crystal, symmetry, functional, unscreened free-carrier plasma energy ħω_p [eV], unscreened plasma energy (minimum over polarisation directions) [eV], lowest bulk plasmon energy [eV], localized surface plasmon resonance quality factor −ε1/ε2 at 633 nm, solar absorptance αs (opaque) [%], luminous transmittance T_lum for a 10 nm thin film [%]
Pd2SnSb, P-6m2, DFT-r2SCAN, 6.40, 5.75, 14.99, 0.68, 32, 28